DFT results

[r2SCAN] NiCu4 [I4/mmm, tetragonal]: lattice parameter along the a axis = 2.515 Å, c = 17.70 Å, density = 9.282 g cm⁻³, average nearest-neighbor distance = 2.494 Å, min. internuclear distance = 2.480 Å
[r2SCAN] Pd2Au3In3 [P31m, trigonal], Ni_Au, 1 in 9: lattice parameter along the a axis = 7.180 Å, c = 3.255 Å, avg. dopant–NN distance (12 neighbors) = 2.940 Å, change in cell volume per atom = -1.701 %
[r2SCAN] A15 Nb3Ir, Ge_Nb, 1 in 24: lattice parameter along the a axis = 5.139 Å, avg. dopant–NN distance (14 neighbors) = 2.983 Å, change in cell volume per atom = -0.669 %
[r2SCAN+D3(BJ)] Hf2Pt3Se5Te5 [Cm, monoclinic], As_Se (site 1 of 5), 1 in 10: lattice parameter along the a axis = 32.21 Å, unit-cell parameter b = 3.815 Å, c = 6.310 Å, avg. dopant–NN distance (3 neighbors) = 2.517 Å, change in cell volume per atom = -0.520 %
[r2SCAN] Pb7SnS6Se2 [P2/m, monoclinic], P_S (next to 4 Pb and 2 Sn), 1 in 12: lattice parameter along the a axis = 7.338 Å, unit-cell parameter b = 4.221 Å, c = 14.12 Å, avg. dopant–NN distance (6 neighbors) = 2.911 Å, change in cell volume per atom = -0.773 %
[PBEsol] LaAuAs [P63/mmc, hexagonal]: lattice parameter along the a axis = 4.377 Å, c = 8.349 Å, density = 9.850 g cm⁻³, average nearest-neighbor distance = 2.777 Å, min. internuclear distance = 2.527 Å
[r2SCAN] LaAg2Si2 [I4/mmm], Ga substituting for Si, 1 in 10: lattice parameter along the a axis = 4.314 Å, c = 10.68 Å, avg. dopant–NN distance (5 neighbors) = 2.596 Å, change in cell volume per atom = 0.500 %
[HSE06] Rb2LiAlH6 [P-3m1, trigonal]: lattice parameter along the a axis = 5.896 Å, c = 4.876 Å